First-principles data

Calculations on an F atom (in F3S, which has no bond to the surface; bonded to S; F-S 1.68 Å) of reacted SF6 (split into F3S (with no bond to the surface) and 3 × F (on Al)) on adsorbate-free Al (111) facet (adsorbate coverage of 0.91 per nm²) with r2SCAN on r2SCAN+rVV10 geometries (remark: other products may be lower) yield a Bader charge on F in the ground state of -0.59 e.